- monoclinic ZrO2 (P21/c), nitrogen–strontium defect pair (NO–SrZr), charge +2, spin 1/2, on the O site with 3 Zr at a mean 2.09 Å, about C1 symmetry, nucleus: Zr with 7 O at 2.01 to 2.35 Å, 3.15 Å from the atom with the most spin: DD-PBE0 on HSE06 geometries (remark: the isotropic part lacks core polarization) axial hyperfine parameter b of ⁹¹Zr (defined by A∥ = a + 2b) -2.28 MHz
- ordered Hf0.5Zr0.5O2 (Pc), aluminum–aluminum defect pair (AlHf–AlHf), polar orthorhombic phase, Hf and Zr in alternate (001) planes, charge -1, spin 1/2, about C1 symmetry, nucleus: Zr with 7 O at 2.03 to 2.33 Å, 2.22 Å from the atom with the most spin: PBEsol on HSE06 geometries (remark: this charge is never the stable one; the isotropic part lacks core polarization) axial hyperfine parameter b of ⁹¹Zr (defined by A∥ = a + 2b) -0.60 MHz